crystal & symmetry & theory & result \\
\hline
MoOF4 & P21/c & r2SCAN+rVV10 & Mo-projected mean phonon frequency 283 cm-1; O-projected mean phonon frequency 467 cm-1; F-projected mean phonon frequency 326 cm-1 \\
HgMg₂Se₃ & #9 & r2SCAN+rVV10 & Mg-projected mean phonon frequency 250 cm-1; Hg-projected mean phonon frequency 59 cm-1; Se-projected mean phonon frequency 139 cm-1 \\